Computed values

Sr2OI2 (Ibam, orthorhombic); r²SCAN+rVV10; bulk elastic modulus 30 GPa
ScAg7 (Fm-3m, cubic); r2SCAN; bulk elastic modulus 98 GPa
Mn3Co2 (R-3m, rhombohedral); r2SCAN; bulk elastic modulus 123 GPa
Ni3In4 (C2/m, monoclinic); r2SCAN; bulk elastic modulus 89 GPa
ZrTaAs (Pnma, orthorhombic); r2SCAN; bulk elastic modulus 174 GPa
BaCo(CO3)F2 (P63, hexagonal); r²SCAN+U; bulk elastic modulus 68 GPa
Ir2ZnAl (P4/mmm); r2SCAN; bulk elastic modulus 243 GPa
Ti6Si2S (P-62m, hexagonal); r2SCAN; bulk elastic modulus 154 GPa
MgNi3P2 (C2/m, monoclinic); r2SCAN; bulk elastic modulus 159 GPa
BaRh2SnP (I4mm); r2SCAN; bulk elastic modulus 72 GPa
NiIn4 (Im-3m, cubic); r2SCAN; bulk elastic modulus 67 GPa
ScMgPdAu (F-43m, cubic); r2SCAN; bulk elastic modulus 109 GPa